Calculated properties

compound & space group & system & method & remark & result & measured \\
\hline
SnSiGe$_{2}$(11$\bar{2}$0) surface & P3m1, No. 156 & d$_{slab}$ = 8.2 Å, hydrogen termination & DFT-PBEsol & - & nucleus-to-nucleus film thickness excluding hydrogen atoms 6.414 Å; d$_{min}$ (non-H atoms only) 2.402 Å & - \\
Sc$_{2}$InN$_{3}$(001) surface & Immm, No. 71 & 4.8 Å thick film & DFT (LDA) & doubtful: it includes the strain energy of another functional's geometry & E$_{surf}$ 3.43 J m-2 & - \\
HfZr$_{5}$N$_{6}$ & P$\bar{1}$, No. 2 & scandium atom occupying a zirconium lattice site (ScZr) (site 2 of 3), 1/10 substitution & DFT-r2SCAN & - & energy of substitution -0.74 eV & - \\
titanium (Ti) & - & (10$\bar{1}$0)-oriented film, thickness ~13 Å, Ag replacing the outermost Ti atoms & DFT-PBE & - & total magnetic moment per atom 0.21 μB per atom & - \\
Ta2Nb3N5 & P-6m2 & Hf substituting for Ta, 1 in 8 & DFT-PBEsol & doubtful & average DOS within approximately ±0.4 eV of the Fermi level 0.161 states/eV per atom & - \\
Ge$_{2}$STe(010) surface & Cm, No. 8 & 6.1 Å thick film & revPBE & doubtful: it includes the strain energy of another functional's geometry & E$_{surf}$ 0.29 J m-2 & - \\
Pb2SeTe & Pm & - & DFT-r2SCAN & - & unit-cell parameter a 7.787 Å; lattice constant b 4.495 Å; c-axis lattice parameter 11.05 Å & - \\
Ga$_{3}$AsP$_{2}$ & Cc, No. 9 & - & HSE06@PBE & - & calculated electronic band gap 1.89 eV & - \\
Mg2SiSe6S & R3 & sheet, 1 layer & PET-OMat-S (machine-learned potential) & doubtful: it includes the strain energy of another functional's geometry & formation energy -0.50 eV/atom & - \\
WMoGeSi$_{3}$ & Amm2, No. 38 & - & PET-MAD-S 1.6 (machine-learned potential) & - & min. optical phonon freq. at Γ (imag. as negative) 164.9 cm^-1 & - \\
GaAlAsP & P3m1 & - & DFT-PBEsol & - & atomic volume 21.5 Å³ per atom & - \\
zincblende indium mononitride(110) surface & - & 5.3 Å thick film & DFT-HSE06 & - & calculated lowest direct bandgap 1.472 eV & bulk InN (zincblende, F-43m): band gap 0.61 eV (direct) \\
ZrSnS$_{4}$(110) surface & Imma, No. 74 & 5.1 Å thick film & DFT (LDA) & - & calculated lowest direct bandgap 0.945 eV & - \\
γ-CuBr & F-43m & (110) surface, 7.9 Å film & DFT-PBEsol & doubtful: the cells may differ in a second way, such as a distortion that only some of them made, so their differences needn't come from the stated change & electron affinity 4.19 eV & - \\
TiMoAl$_{6}$(010) surface & C2/m, No. 12 & 9.5 Å thick film & DFT-PBE & - & avg. NN distance r$_{NN}$ 2.669 Å; film thickness (nucleus to nucleus) 7.745 Å; minimum interatomic distance 2.554 Å & - \\
ZrTaC$_{2}$(11$\bar{2}$0) surface & R$\bar{3}$m, No. 166 & 9.6 Å thick film & DFT-PBEsol & - & E$_{surf}$ 3.57 J m-2 & - \\